In2AlAs2Bi [Cm, No. 8] was studied in DFT-r2SCAN, where its mean distance from the Bi site to its 4 nearest neighbours equals 2.833 Å.
Within DFT-PBEsol, Cd3BiBr2Cl [Pm, No. 6] is found to have a mean distance from the Bi site to its 4 nearest neighbours of 2.780 Å.